* NiSi in Pnma, No. 62, H-O pair (interstitial H and O off-centre on a vacant Ni site), structure type: MnP, supercell size: 96 sites: RPBE on rescaled r²SCAN geometries (remark: not checked against measurements; may include binding to the vacancy beside O; only an order of magnitude, with no vibrational entropy) log₁₀ K_pair at 100 °C (dilute-limit equilibrium ratio of pair concentration to the product of isolated-solute concentrations, all per host atom) 6.3, log₁₀ K_pair at 400 °C (dilute-limit equilibrium ratio of pair concentration to the product of isolated-solute concentrations, all per host atom) 3.9
* Cu in Fm-3m, No. 225, Ag-S pair (Ag on Cu's site and S on Cu's site), supercell with 108 lattice sites: r2SCAN meta-GGA (remark: not checked against measurements; only an order of magnitude, with no vibrational entropy) log₁₀ K_pair at 100 °C (dilute-limit equilibrium ratio of pair concentration to the product of isolated-solute concentrations, all per host atom) 1.9, log₁₀ K_pair at 400 °C (dilute-limit equilibrium ratio of pair concentration to the product of isolated-solute concentrations, all per host atom) 1.8
* Al in Fm-3m, No. 225, Mo-N pair (Mo on Al's site and interstitial N), supercell with 108 lattice sites: RPBE on rescaled r²SCAN geometries (remark: not checked against measurements; the interaction reaches far, so further shells and periodic images may matter; may not be converged with the k-mesh; only an order of magnitude, with no vibrational entropy) log₁₀ K_pair at 100 °C (dilute-limit equilibrium ratio of pair concentration to the product of isolated-solute concentrations, all per host atom) 2.4, log₁₀ K_pair at 400 °C (dilute-limit equilibrium ratio of pair concentration to the product of isolated-solute concentrations, all per host atom) 1.8
* Mo in Im-3m, No. 229, Ru-Cl pair (Ru on Mo's site and Cl on Mo's site), supercell with 108 lattice sites: RPBE on rescaled r²SCAN geometries (remark: not checked against measurements; only an order of magnitude, with no vibrational entropy) log₁₀ K_pair at 100 °C (dilute-limit equilibrium ratio of pair concentration to the product of isolated-solute concentrations, all per host atom) 5.2, log₁₀ K_pair at 400 °C (dilute-limit equilibrium ratio of pair concentration to the product of isolated-solute concentrations, all per host atom) 3.3
* Ru in P63/mmc, No. 194, F-F pair (F off-centre on a vacant Ru site), supercell with 96 lattice sites: RPBE on rescaled r²SCAN geometries (remark: not checked against measurements; may include binding to the vacancy beside F; the two sharing one site, which wasn't tried, may be lower; only an order of magnitude, with no vibrational entropy) log₁₀ K_pair at 100 °C (dilute-limit equilibrium ratio of pair concentration to the product of isolated-solute concentrations, all per host atom) 19.7, log₁₀ K_pair at 400 °C (dilute-limit equilibrium ratio of pair concentration to the product of isolated-solute concentrations, all per host atom) 10.9